Simulation summary

Formula & Functional & Remark & Enthalpy of reaction at 298 K [kJ mol⁻¹] & Reaction Gibbs energy, ΔrG, at T = 298 K and p = 1 bar [kJ mol⁻¹] & Reaction Gibbs energy, ΔrG, at T = 500 K and p = 1 bar [kJ mol⁻¹] & Reaction Gibbs energy, ΔrG, at T = 700 K and p = 1 bar [kJ mol⁻¹] \\
\hline
gas-phase reaction InH2(NCO) → InH + HNCO & ωB97M-V//PBE0-D3(BJ) & not checked against measurements & 80.7 & 44 & 18 & -8 \\